Simulation summary

[r²SCAN] Ir-Rh compound IrRh7 (Fm-3m, No. 225), neutral V_{Ir}, 32-atom supercell: mean outward displacement of first-shell atoms from the defect site = -0.008 Å, displacement d_max of the most displaced host atom = 0.008 Å
[r²SCAN] Ru2GaP (ruthenium gallium phosphide) (P4/mmm, No. 123), neutral V_{Ru}, 32-atom supercell: mean outward displacement of first-shell atoms from the defect site = -0.051 Å, displacement d_max of the most displaced host atom = 0.148 Å